Computed values

compound & symmetry & case & theory & lowest of the three local vibrational mode energies of F (host atoms fixed) [meV] & intermediate ħω of the three localized F modes in a rigid host lattice [meV] & highest of the three localised-mode energies of fluorine (frozen host) [meV] \\
\hline
tetragonal Nb4N3 & No. 139 & F interstitial, another low site, F next to 6 Nb and 12 N, 2.07 Å from the nearest ideal Nb site & DFT-r2SCAN & 20 & 20 & 27 \\
trigonal W2C & No. 162 & F trapped at a vacancy of C, the lowest of the inequivalent C sites, F next to 6 W and 1 C & DFT-r2SCAN & 33 & 35 & 35 \\
WSi2 & I4/mmm & interstitial F, most stable site, F next to 1 Si and 1 W & DFT-r2SCAN & 20 & 20 & 110 \\
tetragonal Ta4N5 & No. 87 & F trapped at a vacancy of N, the lowest of the inequivalent N sites, F next to 4 Ta and 12 N & DFT-r2SCAN & 27 & 28 & 28 \\